{"compound": "monoclinic CsEuTaS4", "space_group": "P21/m, #11", "method": "r²SCAN+rVV10", "magnetic moment [μB per atom]": 1.00}